DFT results

| compound | case | theory | remark | ⁷⁵As principal hyperfine coupling constant of smallest magnitude [MHz] | ⁷⁵As hyperfine principal component A2 (ordered by magnitude) [MHz] | largest-magnitude principal value of the ⁷⁵As hyperfine tensor [MHz] |
|---|---|---|---|---|---|---|
| cubic GaAs | Si_As–Si_As, charge -1, spin 1/2, about C2v symmetry, nucleus: As with 4 Ga at 2.45 to 2.46 Å, 8.05 Å from the atom with the most spin, mean of 2 alike | HSE06 | probably depends on the cell's size; the isotropic part lacks core polarization; in a test radical the isotropic part was over 25% off the all-electron value | -6.55 | -6.81 | 18.2 |